Bi4Sc2In6Ga4O21 (Cm) was studied in DFT-r2SCAN, where its mean absorption cross section per unit volume of a small sphere in water at wavelengths from 700 to 1350 nm equals 30.5 μm² per μm³ and its mean absorption cross section per unit volume of a small sphere in water at wavelengths from 400 to 700 nm equals 14.3 μm² per μm³.